{"compound": "HfZrCo2B6", "space_group": "C2/m", "system": "on the lattice of HfTiCo2B6", "method": "GGA-PBEsol", "density of states within about 0.4 eV of the Fermi energy [states/eV per atom]": 0.236}
{"compound": "InAlBaPo₄", "space_group": "I222, no. 23", "method": "HSE", "median energy of optical transitions [eV]": 4.250}
{"compound": "KGaSe2", "space_group": "I-42d", "system": "on the lattice of KInSe2", "method": "DFT-LDA", "remark": "doubtful: it relaxed to a cell whose proportions differ from the given one's by over 8%", "calculated band gap [eV]": 1.44}
{"compound": "FeSc₃S₆", "space_group": "R3̄, no. 148", "system": "spin-polarized, FM", "method": "GGA-PBEsol", "heat of formation [eV/atom]": -1.48}
{"compound": "WNb₅C₃N₃", "space_group": "P3m1, no. 156", "system": "(101̄0) plane strained biaxially by -1.5%", "method": "GGA-PBEsol", "volume [Å^3/atom]": 10.6}
{"compound": "Sr4Ni3As", "space_group": "Pmm2", "system": "on the lattice of Sr4Ni3P", "method": "HSE", "density of states within about 0.2 eV of the Fermi energy [states/eV per atom]": 0.388}
{"compound": "Cs4Cu2PBi", "space_group": "Amm2", "method": "r²SCAN", "remark": "doubtful", "conduction-band effective mass [m0]": 0.32}
{"compound": "Te₂Se", "space_group": "P6₃mc, no. 186", "system": "uniaxial strain ∥ [0001]: +3%, transverse dimensions constant", "method": "MACE-MPA-0+D3(BJ) (machine-learned potential)", "remark": "doubtful: it relaxed to a cell whose proportions differ from the given one's by over 8%", "energy difference ΔE with respect to the unstrained lattice [meV per atom]": 2.607, "uniaxial normal stress (compression negative) [GPa]": 0.915}
{"compound": "NbAlO₄", "space_group": "Cmcm, no. 63", "system": "with the lattice vectors of AlVO₄", "method": "SevenNet-l3i5 (machine-learned potential)", "VRH shear modulus G [GPa]": 30.99, "modulus of elasticity (Hill average) [GPa]": 84.92, "Poisson's ratio (Hill)": 0.370, "polycrystalline longitudinal sound velocity [km/s]": 5.777, "isotropic aggregate V_S [km/s]": 2.624, "Debye temperature from elastic constants [K]": 392.4}
{"compound": "V₂Hf₃C₄N", "space_group": "R3m, no. 160", "method": "r²SCAN", "heat of formation [eV/atom]": -0.99}
{"compound": "Cr₂CuS₄", "space_group": "C2/m, no. 12", "method": "GGA-PBEsol", "remark": "not the ground state", "heat of formation [eV/atom]": -0.59}
{"compound": "NbPt3", "space_group": "Pm-3m", "method": "r²SCAN", "K_0 [GPa]": 269}
{"compound": "NiYO₂", "space_group": "P4/mmm, no. 123", "system": "with the lattice vectors of LaNiO₂", "method": "DFT-LDA", "remark": "doubtful", "net spin moment [μ_B/atom]": 0.00}
{"compound": "PbGe₂Cl₆", "space_group": "C2/m, no. 12", "system": "-1% uniaxial strain parallel to [100]", "method": "rev-vdW-DF2", "volume [Å^3/atom]": 32.2}
{"compound": "TiCa₃N₃", "space_group": "Cmcm, no. 63", "method": "PET-OMat-S (machine-learned potential)", "heat of formation [eV/atom]": -1.10}
{"compound": "LiCuZnHfS4", "space_group": "P222", "system": "+2% uniaxial strain along [010]", "method": "r²SCAN", "directionally averaged hole effective mass (harmonic mean) [m0]": 1.425, "energy difference ΔE with respect to the unstrained lattice [meV per atom]": 0.802, "uniaxial normal stress (compression negative) [GPa]": 0.743}